DFT results

formula, symmetry, case, theory, remark, minimum optical phonon frequency ω_min at the Γ point (imaginary modes negative) [cm⁻¹]
MoPtAl₂, #123, -, HISS, "doubtful: differences from other cells or methods may come from unequal k-meshes, smearings or other settings", 109.0
NaSr₂AcTe₂Se₂, #10, under uniaxial strain of +3% in the [010] direction, DFT (PBEsol), -, 40.80